{"formula": "AgHg₂AlS₄ (silver mercury aluminum sulfide)", "sg": "I4̄2m", "xc": "r2SCAN+rVV10", "shear modulus of elasticity [GPa]": 15, "Young's modulus E [GPa]": 42}
{"formula": "TlBiO₂ (thallium bismuth oxide)", "sg": "C2/c", "xc": "r2SCAN+rVV10", "shear modulus of elasticity [GPa]": 15, "Young's modulus E [GPa]": 37}